Computed values

1. ordered Mg$_{0.2}$Zn$_{0.8}$Cu$_3$ (P4/mmm): r²SCAN Cu 3d PDOS at E$_F$ (states/eV/Cu atom) 0.085, Zn 3d PDOS at E$_F$ (states/eV/Zn atom) 0.006
2. TaPd$_5$ (Cmmm): r²SCAN heat of formation -0.40 eV/atom